DFT-PBE predicts that Cs3Ag2Cd3F12 in P1 has a volume of 18.8 Å³/atom.